DFT results

According to r2SCAN with half a core hole, an O atom (neighbours In at 2.08 Å (which has 4 O), In at 2.18 Å (5 O), In at 2.28 Å (6 O), In at 2.33 Å (5 O); 2.65 Å from the defect) at an O vacancy (charge +2; the missing O was bonded to 3 In and 1 Ga; nearest metals In at 1.7 Å, Ga at 2.5 Å, In at 2.5 Å, In at 2.6 Å and Zn at 3.0 Å) in low-density a-InGaZnO4 (ρ = 5.53 g/cm³) (remark: such values missed their lab check; a learned potential made the glass; includes a lasting rearrangement of the glass) has an O K-edge XAS onset shift vs. the same atom in the defect-free structure of 0.34 eV and an O K-edge XANES centroid shift (same atom, with defect minus without) of -0.08 eV.